Calculated properties

* reactant complex of the gas-phase reaction HfCpCl3 + HOSiH2OSiH2OH → Hf(OSiH2OSiH2OH)CpCl2 + HCl, singlet; path: proton relay through the neighboring OH; second reactant: a molecular model of a pair of neighbouring silanols; surface modeled: silica: ωB97X-D3(BJ) ΔS(298 K, 1 bar) relative to separated reactants -233.8 J/(mol K), length of the extra hafnium-oxygen bond connecting the two reaction partners 2.35 angstrom, Hf-O Mayer bond order (extra bond between the reactants) 0.34, sum of Hirshfeld atomic charges Σq over the fragment from reactant 1 -0.21 e
* fcc Rh Σ7 (321)[-111] symmetrical tilt boundary containing Ti, solute on the Rh site 3.4 Å away from the interface plane, boundary area of 0.81 nm² per solute atom: r2SCAN (remark: this method missed its lab check) E_seg vs. substitutional solute in bulk Rh (E_seg < 0: segregation favored) -0.01 eV
* interstitial H near SiO2 on the (0001) and (000-1) faces of 4H-SiC, 1.6 Å into the amorphous SiO2 from interface 1, the Si face, (0001), of 4H-SiC against SiO2, bonded to 1 O at charge +1, bonded to 1 Si at charge -1, Fermi level at the VBM of 4H-SiC, against H2 molecules: r2SCAN (remark: one site in one model; not checked against measurements) formation energy of the defect with charge q = +1 -0.50 eV
* elementary reaction *Al(acac)I2 → *Al(acac)I + *I over Al/Rh-terminated RhAl(110), acac: acetylacetonate: r²SCAN+rVV10//rev-vdW-DF2 (remark: the same calculation in rev-vdW-DF2 missed its lab check; the barrier may be too low, as DFT didn't follow the whole path) energy of the activated complex relative to the reactant in the gas phase -3.25 eV
* a-SiO2 (4.1 OH/nm²), reaction O-H* + HfCl4 → O-HfCl3* + HCl at a full inhibitor layer of pivalic acid (bound by tBuCOOH + OH* → C5H9O2* + H2O; 2.8 per nm²), slab cell with a surface area of 1.45 nm²: optB88-vdW//r²SCAN+rVV10 (remark: not checked against measurements; one patch of a glass that a learned potential made; the slab has a lower form) transition-state level, with the zero of energy at the separated reactants -0.60 eV, activation energy from the adsorbed state 0.57 eV, inhibitor-induced shift in transition-state energy (inhibited minus uninhibited surface, each at its best site) 0.09 eV, reaction energy from the separated reactants to the adsorbed products -0.75 eV, reaction energy including product desorption, relative to the separated reactants -0.81 eV
* the aqueous cleavage of the Ga-P bond of Ga(OH)2(H2O)-PH2 (a cluster model of GaP) by acid hydrolysis with H3O⁺, 1 further explicit water, etchant at 1 mol/L, hydrolysis: ωB97M-V/C-PCM//B3LYP-D4 (remark: this method missed its lab check; the metal has fewer neighbors than in many solids, so may react far more easily than its film; the metal may hold too few waters; with so few waters the separated reactants lie too high, so the etchant seems too reactive; ωB97M-V's barriers on metals are below measured ones) free energy of activation ΔG_act (25 °C, max. rise from reactants or any prior minimum) 68.6 kJ mol⁻¹, log10(k_Eyring/s⁻¹) per bond at 25 °C with 1 mol/L etchant 0.8
* gas-phase dissociation SnCl4(NCMe) → SnCl3(NCMe) + Cl, NCMe: acetonitrile: PBE0-D3(BJ)//ωB97X-D3(BJ) (remark: not checked against measurements) bond strength (BDE, 0 K) 3.37 eV
* gas-phase reaction SnH3(nPr) → SnH4 + propene: r²SCAN-D4//PBE0-D3(BJ) (remark: not checked against measurements) reaction enthalpy at 298 K 94.6 kJ mol⁻¹
* the aqueous conversion of [MoO2(OH)2(H2O)] (distorted trigonal bipyramidal, singlet) to [MoO2(OH)2] (tetrahedral, singlet), balanced by liquid water: ωB97M-V/SMD//B3LYP-D4 with no outer waters (remark: not checked against measurements) standard Gibbs free energy change at 25 °C -6.1 kJ mol⁻¹
* •Si≡C3 defect near the Al2O3/4H-SiC(0001) interface, 0.8 Å into the 4H-SiC from interface 1, the Si face, (0001), of 4H-SiC against Al2O3, total charge +1, reaction: Si-H → bare Si + H in a nearby bond: HISS (remark: one path at one site in one model; no saddle lies above both ends; the same calculation in HSE06 missed its lab check) energy of the transition state relative to the neutral passivated site alone and a hole at the valence edge of 4H-SiC 2.05 eV
* amorphous phase of In-Ga-Zn-O with 2:3:1 cation stoichiometry, O atom (bonded to 3 Ga; 2.97 Å from the defect) at interstitial H (charge -1; as a hydroxyl; nearest metals Ga at 2.5 Å, In at 2.5 Å, Ga at 2.6 Å, Ga at 3.0 Å and Ga at 3.0 Å): r2SCAN (remark: not checked against measurements; a learned potential made the glass; it may ionize in a larger cell; metals trap two of the electrons, and in HSE06 such forms are almost never as stable as charge +1; without the cell's charged background, about 0.2 eV higher per unit of positive charge; with the core hole its sign may differ) O 1s XPS binding energy shift (initial-state approximation) referenced to the mean of all O sites in the defect-free film 0.76 eV, initial-state O 1s core-level binding energy shift relative to the same atom in the defect-free structure -0.04 eV
* Li + Bi system (two neutral atoms in free space), lowest-energy spin-unrestricted solution found: scalar-relativistic LDA (remark: unlike r2SCAN's) 2M_S at R = 1.6 Å 0.00
* amorphous phase of In-Ga-Zn-O with 1:4:1 cation stoichiometry, O atom (bonded to 2 Ga and 1 Zn; 3.84 Å from the defect) at interstitial H (charge +1; as a hydroxyl; nearest metals Ga at 2.5 Å, Zn at 2.5 Å, In at 3.0 Å, Ga at 3.4 Å and In at 3.4 Å): r2SCAN (remark: such values missed their lab check; a learned potential made the glass) ¹⁷O QCC (C_Q) 5.74 MHz, EFG tensor asymmetry 0.34
* reaction chain-C6* → CCCCC* + C* on Ru/Si-terminated CsCl-type RuSi(110), chain-C6: a chain of bare carbon atoms: optB88-vdW//rev-vdW-DF2 (remark: not checked against measurements) reaction energy relative to isolated adsorbed species, without coadsorbate interactions 0.70 eV
* otherwise Cl-covered Si(001)-2×1, reaction SiF4(g) → SiF3* + F* (dissociative adsorption) at the two atoms of one dimer (bare Si and bare Si), 2.36 nm² cell: transition-state theory on RPBE//r²SCAN+rVV10 (remark: r2SCAN+rVV10 missed its lab check on barriers) log10(r/s⁻¹) per free site from the gas at 1 Torr and 400 °C -4.9, log10(r/s⁻¹) per free site from the gas at 1 Torr and 600 °C -3.3, log10(r/s⁻¹) per free site from the gas at 1 Torr and 800 °C -2.2, log10(r/s⁻¹) per free site from the gas at 1 Torr and 1000 °C -1.5
* monoclinic ZrO2, As on the Zr site (AsZr), charge 0, spin 1/2, about C1 symmetry, nucleus: O with 1 As at 2.15 Å and 3 Zr at 2.18 to 2.33 Å, 2.15 Å from the atom with the most spin: r²SCAN on HSE06 geometries (remark: this charge is never the stable one; in a test radical the isotropic part was over 25% off the all-electron value) isotropic ¹⁷O hyperfine constant A_iso -64.0 MHz, ¹⁷O anisotropic HFCC A_aniso (A∥ = A_iso + 2A_aniso) -27.2 MHz
* HF-induced splitting of the Si–N bond in a water-solvated silicon nitride cluster (Si(NHSiH3)(OH)2-NHSiH3), with 3 extra explicit water molecules and 1 M etchant, via an associative route: ωB97M-V/SMD//B3LYP-D4 (remark: this method missed its lab check; another path, with a much lower barrier, may be taken instead; ωB97M-V's Si-N barriers are far below those from measured etch rates) gas-phase electronic contribution to the activation free energy at 25 °C -24.6 kJ mol⁻¹, ΔΔG‡_solv (continuum model, 25 °C) 9.3 kJ mol⁻¹, vibrational zero-point term in the activation Gibbs energy at T = 25 °C 14.0 kJ mol⁻¹, thermal enthalpy term ΔH‡_therm of the Gibbs energy of activation at 25 °C -0.9 kJ mol⁻¹, contribution of the entropy of activation to ΔG‡ at 25 °C (−TΔS‡) 54.5 kJ mol⁻¹
* MgO in Fm-3m, no. 225, under uniaxial tension along [110], all other stress components relaxed: PBEsol (remark: not checked against measurements; in r2SCAN an instability sets in before the peak) engineering strain at the peak of the tensile stress–strain curve 27.5 %
* bare Co(0001) surface, ordered monolayer of the sulfonic acid C12H26O3S (R-SO3H → RSO3* + ½ H2, R = dodecyl), 1-molecule cell, 4.76 molecules/nm²: r²SCAN+rVV10 on rev-vdW-DF2 geometries (remark: not checked against measurements; uncertain by about 0.2 μB) Δμ_spin of the ferromagnetic slab (coated − uncoated) 0.3 μB per molecule
* Al0.67Sc0.33N in the NaCl (B1) structure containing 8.33% lutetium on the metal sites, stress-free, Al28Sc16Lu4N48 SQS supercell, one configuration: HSE06 on r²SCAN+rVV10 geometries (remark: not checked against measurements) highest occupied level relative to that of the wurtzite phase, aligned at the anions 1.18 eV, conduction band minimum relative to that of the wurtzite phase, anion-aligned -1.16 eV
* clean Mo(110) surface, MoCl5 adsorbed on a full inhibitor layer of ethanol (bound by EtOH → C2H5O* + ½ H2; 5.9 per nm²), less one molecule per cell,, slab cell with a surface area of 1.54 nm²: transition-state theory on r²SCAN+rVV10 (remark: not checked against measurements; the inhibitors move aside, over an unknown barrier; the reference layer relaxed to a lower form; with estimated vibrations) Arrhenius E_des for intact molecular desorption at 400 °C 5.42 eV, log10 of the prefactor of molecular desorption in s⁻¹ at 400 °C 18.1, log10 of the molecular desorption rate constant in s⁻¹ at 250 °C -34.2, log10 of the molecular desorption rate constant in s⁻¹ at 400 °C -22.5, log10 of the molecular desorption rate constant in s⁻¹ at 550 °C -15.1
* clean GaN(10-10) surface, ordered monolayer of the thiol C12H26S (R-SH → RS* + H*, R = dodecyl, H* on a surface anion), 2-molecule cell, 4.06 molecules/nm²: rev-vdW-DF2 (remark: this kind of calculation missed its lab check; such tilts were far too large) tail tilt ⟨θ⟩ from the surface normal 45.5 deg
* gaseous ZrCl2(NMe2)2⁺, doublet, cation of: dichlorobis(dimethylamido)zirconium: ωB97X-D3(BJ) q_Hirshfeld(Zr) 0.74 e, net charge on each Cl atom from Hirshfeld population analysis -0.14 e, minimum Hirshfeld charge of any NMe2 ligand 0.12 e, maximum dimethylamido ligand charge (Hirshfeld) 0.42 e, Hirshfeld ρ_s(Zr) -0.04, Hirshfeld spin population on each Cl atom 0.00
* heavily silicon-doped GaN (P63mc, 6.25% of the nitrogen replaced, 2.7×10²¹ dopant atoms/cm³), periodically repeated neutral dopants, lattice constants fixed at the undoped r2SCAN values, no SOC: HSE06 on r²SCAN geometries (remark: not checked against measurements; the valence band edge is ill-defined) computed mean energy of the second-lowest minority-spin impurity band in the gap (above the valence band edge) 1.15 eV, computed bottom of the second-lowest minority-spin impurity band in the gap (above the valence band edge) 0.84 eV, computed top of the second-lowest minority-spin impurity band in the gap (above the valence band edge) 2.78 eV, filling of the second-lowest minority-spin impurity band in the gap 89 %, share on Si of the second-lowest minority-spin impurity band in the gap 25 %, contribution from atoms neighbouring the Si impurity to the second-lowest-lying minority-spin defect band in the gap 31 %